First-principles data

rev-vdW-DF2 predicts that an ordered monolayer of the phosphonic acid C12H27O3P (R-PO(OH)2 → RPO3H* + ½ H2, R = dodecyl) on bare Rh(111) substrate (2-molecule cell, 4.6 molecules/nm²) (remark: this kind of calculation missed its lab check; such changes were mostly too negative) has a work function shift relative to the uncoated surface of -1.55 eV. optB88-vdW on rev-vdW-DF2 geometries predicts that an ordered monolayer of the phosphonic acid C6H7O3P (R-PO(OH)2 → RPO3H* + ½ H2, R = phenyl) on bare Ir(111) substrate (2-molecule cell, 5.24 molecules/nm²) (remark: this kind of calculation missed its lab check; such changes were mostly too negative; noisy by about 0.05 eV) has a work function shift relative to the uncoated surface of -3.13 eV. rev-vdW-DF2 predicts that an ordered monolayer of the phosphonic acid C10H6F17O3P (R-PO(OH)2 → RPO3H* + ½ H2, R = 1H,1H,2H,2H-perfluorodecyl) on bare Cu(111) substrate (1-molecule cell, 2.6 molecules/nm²) (remark: this kind of calculation missed its lab check; such changes were mostly too negative) has a work function shift relative to the uncoated surface of -0.18 eV. BEEF-vdW on rev-vdW-DF2 geometries predicts that an ordered monolayer of the amine C8H19N (R-NH2 → RNH2*, R = octyl) on bare NiAl(110) (4.33 molecules per nm², 1 per cell) (remark: this kind of calculation missed its lab check; such changes were mostly too negative) has a work function shift relative to the uncoated surface of -2.91 eV. optB88-vdW on rev-vdW-DF2 geometries gives an ordered monolayer of the phosphonic acid C11H26NO3P (R-PO(OH)2 → RPO3H* + H*, R = 11-aminoundecyl, H* on a surface anion) on clean AlN(10-10) surface (1-molecule cell, 3.24 molecules/nm²) (remark: this kind of calculation missed its lab check; such changes were mostly too negative; protons moved, so the layer isn't quite the equation's product) a ΔΦ (vacuum level shift, no band bending) of 0.04 eV. rev-vdW-DF2 predicts that an ordered monolayer of the alcohol C8H18O (R-OH → RO* + H*, R = octyl, H* on a surface anion) on pristine (-111) facet of monoclinic-phase ZrO2 (2-molecule cell, 4.51 molecules/nm²) (remark: this kind of calculation missed its lab check; such changes were mostly too negative; protons moved, so the layer isn't quite the equation's product) has a ΔΦ (vacuum level shift, no band bending) of -1.52 eV. rev-vdW-DF2 gives an ordered monolayer of the thiol C12H26S (R-SH → RS* + ½ H2, R = dodecyl) on bare Pd(111) (3.81 molecules per nm², 1 per cell) (remark: this kind of calculation missed its lab check; r2SCAN+rVV10's magnetism here may be an artefact; such changes were mostly too negative) a work function shift relative to the uncoated surface of -1.61 eV. BEEF-vdW on rev-vdW-DF2 geometries gives an ordered monolayer of the phosphonic acid C4H11O3P (R-PO(OH)2 → RPO3H* + ½ H2, R = butyl) on bare Ta(110) substrate (2-molecule cell, 3.72 molecules/nm²) (remark: this kind of calculation missed its lab check; such changes were mostly too negative) a work function shift relative to the uncoated surface of -2.67 eV. optB88-vdW on rev-vdW-DF2 geometries predicts that an ordered monolayer of the aminosilane C11H19NSi (O-H* + R-SiMe2(NMe2) → O-SiMe2R* + HNMe2, R = benzyl) on α-quartz SiO2(0001) with 9.7 geminal silanols per nm² (3.25 molecules per nm², 2 per cell) (remark: this kind of calculation missed its lab check; such changes were mostly too negative) has a ΔΦ (vacuum level shift, no band bending) of -1.10 eV. BEEF-vdW on rev-vdW-DF2 geometries gives an ordered monolayer of the phosphonic acid C6H6F9O3P (R-PO(OH)2 → RPO3H* + ½ H2, R = 1H,1H,2H,2H-perfluorohexyl) on clean RuAl(110) surface (2-molecule cell, 3.19 molecules/nm²) (remark: this kind of calculation missed its lab check; r2SCAN+rVV10's magnetism here may be an artefact; such changes were mostly too negative) a work function shift relative to the uncoated surface of -0.08 eV. r2SCAN+rVV10 on rev-vdW-DF2 geometries predicts that an ordered monolayer of the phosphonic acid C11H25O4P (R-PO(OH)2 → RPO3H* + H*, R = 11-hydroxyundecyl, H* on a surface anion) on bare wurtzite ZnO(10-10) (1-molecule cell, 2.98 molecules/nm²) (remark: this kind of calculation missed its lab check; such changes were mostly too negative) has a ΔΦ (vacuum level shift, no band bending) of -1.19 eV. BEEF-vdW on rev-vdW-DF2 geometries predicts that an ordered monolayer of the alkene C20H40 (Ge-H* + R-CH=CH2 → Ge-CH2CH2R*, R = octadecyl) on Ge(111):H (1 H per topmost Ge) (2-molecule cell, 4.81 molecules/nm²) (remark: this kind of calculation missed its lab check; such changes were mostly too negative) has a ΔΦ (vacuum level shift, no band bending) of -0.92 eV.